RbNp2Br7 [Cmmm]; r2SCAN+rVV10; c-axis hole effective mass 2.6 m0; effective mass of holes in the a direction 4.9 m0; effective mass of holes in the b direction 35 m0
Ca1 Mn1 O2 [P21/m]; r2SCAN+U; effective hole mass mh parallel to [101] 0.82 m0; effective mass of holes in the b direction 7.6 m0
Rb2PbNb2O7 [Imm2]; DFT (r2SCAN); c-axis hole effective mass 1.2 m0; effective mass of holes in the a direction 1.3 m0
C5H5Br2N3 [Pbcn]; r2SCAN+rVV10; effective mass of holes in the a direction 1.2 m0; effective mass of holes in the b direction 6.3 m0; c-axis hole effective mass 14 m0
F2 I1 K1 Pb1 [Cmcm]; DFT (r2SCAN); effective mass of holes in the a direction 0.64 m0; c-axis hole effective mass 0.86 m0
Np1 O6 Sr2 U1 [P21/c]; r2SCAN+U; hole effective mass at 5° from the normal to the bc plane 4.7 m0; mh at 5° to [001] 5.5 m0; effective mass of holes in the b direction 10 m0
Er1 Nd1 Se3 [Cmcm]; r2SCAN+rVV10; c-axis hole effective mass 0.31 m0; effective mass of holes in the b direction 1.1 m0; effective mass of holes in the a direction 1.2 m0
calcium yttrium aluminate [I4mm]; DFT (r2SCAN); in-plane (ab) hole effective mass 0.81 m0